Computed values

Formula; System; Method; Remark; Sr dopant segregation energy from the center of the film (negative favors segregation) [eV per Sr]
unsupported (101) thin film of I41/amd anatase TiO2 with a thickness of 6 metal-atom layers; 2×1 cell, bare, 1 Sr and 1 V_O per 39 Å² cell with Sr substituted for Ti, dopants in the outermost cation layer; r2SCAN+rVV10; "this method missed its lab check; includes a lasting rearrangement of the host"; -1.449